Computed values

a collision-limit estimate on ωB97M-V//PBE0-D3(BJ) predicts that the gas-phase reaction PH2(hmds) → PH2 + hmds (hmds: bis(trimethylsilyl)amido) (remark: not checked against measurements) has a log10 of an upper bound on the high-pressure rate constant in s⁻¹ (200 °C) of -17.7, a log10 of an upper bound on the high-pressure rate constant in s⁻¹ (300 °C) of -11.2 and a log10 of an upper bound on the high-pressure rate constant in s⁻¹ (400 °C) of -6.6.
DFT (r2SCAN) predicts that platinum on the silicon site (PtSi) in cobalt monosilicide [P213] (remark: not checked against measurements; it's magnetic in only some functionals) has a formation energy relative to that of Pt's most stable site (extreme Co-rich limit, where a native defect costs no energy) of 0.00 eV, a formation energy relative to that of Pt's most stable site (extreme Si-rich limit, where a native defect costs no energy) of 3.25 eV and a formation energy relative to that of Pt's most stable site (chemical potentials midway between their two extremes) of 1.57 eV.
B2GP-PLYP-D3(BJ)//ωB97X-D3(BJ) predicts that formation of the NH2⁺ fragment ion via e⁻ + Hf(NH2) → Hf + NH2⁺ + 2e⁻ in the gas phase (remark: not checked against measurements; an atom's spin-orbit lowering may be too small) has a thermochemical threshold energy at 0 K of 15.51 eV.
optB88-vdW//rev-vdW-DF2 predicts that cyclo[C(O)CHCHCHCHCHCHCH]_ad + O_ad → cyclo[C(O)CCHCHCHCHCHCH]_ad + OH_ad on the (111) surface of Cu (remark: not checked against measurements) has a reaction energy (each species adsorbed separately) of 0.22 eV.
HSE06-D3(BJ)//r²SCAN+rVV10 predicts that the reaction SiH4(g) → SiH3* + H* (dissociative adsorption; SiH3 goes to the Al adatom and H to the N rest atom) at an adatom and the nearest rest atom (bare Al and bare N) on clean AlN(000-1)-2×2 with Al adatoms (1.00 nm² cell) (remark: not checked against measurements) has an adsorption energy before reaction (negative if bound) of -0.80 eV, a reaction energy (from the separated reactants to the product) of -2.88 eV and a reaction energy (from the separated reactants to the product, at the best site found) of -3.36 eV.
r²SCAN+rVV10 gives 3-hexyne adsorbed on bare θ-TaN(0001), ending in Ta (coverage 1.12 per nm², intact) (remark: the surface is metastable, as it has a lower form) a shortest bond from adsorbate C to surface Ta of 2.25 Å, a shortest bond from adsorbate H to surface Ta of 2.25 Å, a largest change in C-C bond length on adsorption of 0.227 Å and a largest change in C-H bond length on adsorption of 0.039 Å.
hybrid DFT (HSE06) predicts that a vacancy–boron defect pair (VGa–BGa) in wurtzite gallium nitride [P63mc] (charge -1, spin 1, about C1 symmetry, nucleus: Ga with 4 N at 1.93 to 1.99 Å, 1.99 Å from the atom with the most spin) has a quadrupole coupling eQVzz/h of ⁶⁹Ga of 18.0 MHz, a field-gradient asymmetry η of 0.08, a net spin on the atom (in its Voronoi cell) of -0.007 electrons, a net s spin on the atom (in its PAW sphere) of -0.006 electrons, a net p spin on the atom (in its PAW sphere) of -0.012 electrons and a net d spin on the atom (in its PAW sphere) of 0.007 electrons.
DFT-LDA gives polar orthorhombic (Pca21) ZrO2 with La on 6.25% of the cation sites, compensating vacancies on 1.56% of the O sites and uncompensated vacancies on 1.56% of the O sites (stress-free, one quasi-random Zr30La2O62 cell) (remark: not checked against measurements) a lattice constant a of 5.232 Å, a lattice constant b of 5.034 Å and a lattice constant c of 5.069 Å.
PBE0-D3(BJ)//ωB97X-D3(BJ) gives gaseous iPrNH2 (name: isopropylamine) a vertical ionization energy of 9.22 eV and an adiabatic ionization energy of 8.46 eV.
scalar-relativistic MP2 gives an isolated pair of neutral Rh atoms (lowest electronic state found, relative to the separate atoms) (remark: not checked against measurements; less sure, as one determinant describes the pair poorly) an interaction energy (0.7 Å apart) of 960.8 eV.
rev-vdW-DF2 predicts that Ir(211): IrO(acac)* -> IrO* + acac* (acac: acetylacetonate) (remark: this method missed its lab check; the barrier may be too low, as DFT didn't follow the whole path) has an activation barrier from the adsorbed reactant of 0.53 eV.
r²SCAN+rVV10 gives monoclinic (P21/c) HfO2 with Co on 3.12% of the cation sites and compensating vacancies on 1.56% of the O sites (stress-free, one quasi-random Hf31CoO63 cell) (remark: not checked against measurements) a calculated band gap (counting any defect levels) of 2.23 eV.
PBEsol on r²SCAN geometries predicts that molybdenum on the titanium site (MoTi) in RuTi [Pm-3m] (remark: not checked against measurements) has a solution energy (against bulk Mo and bulk Ti) of 1.96 eV.
HISS predicts that a hydrogen–tin defect pair (H_i–Sn_Ga) in IGZO [P2/m] (with its cations ordered, net spin 1 μB at charge +1 and 0 μB at charge 0, in a metastable form at charge 0) (remark: one charge is never the lowest (negative U); the pair isn't bound at some charges; such values missed their lab check) has a vertical photoionization energy (electron release from charge 0) of 2.44 eV and a vertical emission energy if radiative (hole capture at charge 0) of 1.61 eV.
ωB97M-V//ωB97X-D3(BJ) gives the gas-phase dissociation MoCl4(OtBu) → MoCl3(OtBu) + Cl (remark: not checked against measurements) a bond dissociation energy at 0 K of 2.30 eV.
r²SCAN+rVV10 predicts that the reaction Si-H + HF → Si-F + H2 of one molecule with one Si-H bond in hydrogenated silicon-rich silicon nitride (SRN, a-SiN:H, H atomic fraction 13%) represented by Si52N56H16 (at one 1.48 Å bond picked as typical, with the attacked Si bonded to 1 H, 2 N and 1 Si, and the leaving H to 1 Si) (remark: this method missed its lab check on reaction energies; the glass is a bond-switching model) has a free energy of reaction (each gas at 1 bar, with the by-product removed to the gas, 25 °C) of -1.38 eV, a free energy of reaction (each gas at 1 bar, with the by-product removed to the gas, 400 °C) of -1.29 eV and a free energy of reaction (each gas at 1 bar, with the by-product removed to the gas, 900 °C) of -1.21 eV.
r²SCAN+rVV10 gives adsorbed CH3F on clean NiAl(110) (coverage 1.08 per nm², intact) a deformation energy of the surface of 0.03 eV, a deformation energy of the adsorbate of 0.03 eV, an interaction energy of the deformed adsorbate and surface of -0.38 eV, a nonlocal dispersion term of the adsorption energy of -0.15 eV, a zero-point energy change on adsorption of 0.03 eV and a highest harmonic wavenumber of the adsorbate of 3170 cm-1.
r²SCAN+rVV10 predicts that RuCp2 adsorbed on amorphous HfO2 with 6.7 F per nm² (coverage 0.84 per nm², intact) (remark: not checked against measurements; one small patch, and a learned potential made the glass; the surface is metastable, as it has a lower form) has an adsorption energy (negative if bound) of -1.10 eV.
r²SCAN+rVV10 gives a slab model of the antipolar orthorhombic Pbca ZrO2 (001) surface (free-standing, 6 cation layers) (indexed on a 10.1 × 5.3 × 5.1 Å cell, at -3% biaxial strain, bare) (remark: not checked against measurements) a mean cation Bader charge in cation layer 1 (counted from the surface, mean of both faces) of 2.59 e, a mean cation Bader charge in cation layer 2 (counted from the surface, mean of both faces) of 2.67 e and a mean cation Bader charge in cation layer 3 (counted from the surface, mean of both faces) of 2.67 e.
harmonic transition-state theory on optB88-vdW//rev-vdW-DF2 predicts that scission of AlClI2* into AlI2* and Cl* on γ-TiAl(110) terminated by Al (remark: the same calculation in rev-vdW-DF2 missed its lab check on barriers) has a log10 of the forward rate constant in s⁻¹ (200 °C) of 11.1, a log10 of the forward rate constant in s⁻¹ (300 °C) of 11.4, a log10 of the forward rate constant in s⁻¹ (400 °C) of 11.6, a log10 of the backward rate constant in s⁻¹ (300 °C, per site at unit coverages) of 11.9 and a log10 of the reaction probability per collision from the gas (300 °C) of 0.0.
r²SCAN-D4//ωB97X-D3(BJ) predicts that the gas-phase dissociative ionization e⁻ + Ge(O)Me → GeMe + O⁺ + 2 e⁻ (remark: not checked against measurements) has a thermochemical threshold energy at 0 K of 18.57 eV.
DFT (r2SCAN) predicts that a Ga atom (bonded to 4 O; 3.05 Å from the defect) at interstitial H (charge -1; as H on metal; nearest metals Ga at 1.7 Å, In at 1.9 Å, Zn at 2.2 Å, Ga at 3.0 Å and In at 3.4 Å) in amorphous indium gallium zinc oxide with an atomic ratio of In:Ga:Zn = 3:1:2 (remark: not checked against measurements; a learned potential made the glass; the structure isn't a minimum in HSE06; usually not the lowest form at this charge; without the cell's charged background, about 0.2 eV higher per unit of positive charge; with the core hole its sign may differ) has an initial-state Ga 1s binding-energy shift (relative to its element's mean in the defect-free film) of -0.10 eV and an initial-state Ga 1s binding-energy shift (relative to the same atom without the defect) of -0.21 eV.
ωB97M-V/C-PCM//B3LYP-D4 predicts that the wet-etch step in which aqueous OH⁻ breaks the Ge-Si bond of the SiGe cluster model GeHF2-SiH3 (3 further explicit waters, etchant at 1 mol/L, associative path) (remark: this method missed its lab check; no saddle was found, so a constrained structure stands in for it; in ωB97M-V/SMD it lies below a neighboring minimum, so is no barrier from that side) has a Gibbs energy of the first transition state relative to the separated reactants (Ge-O forms, 25 °C) of 34.4 kJ/mol.
ωB97M-V/C-PCM//B3LYP-D4 gives the aqueous cleavage of the Si-N bond of Si(NH2)3-NH2 (a cluster model of silicon nitride) by H2F3⁻ (3 further explicit waters, etchant at 1 mol/L, associative path) (remark: this method missed its lab check; ωB97M-V's Si-N barriers are far below those from measured etch rates) a Gibbs energy barrier at 25 °C (largest rise from the reactants or any minimum reached first) of 31.8 kJ/mol and a log10 of the Eyring rate per bond in s⁻¹ (25 °C, 1 mol/L of etchant) of 7.2.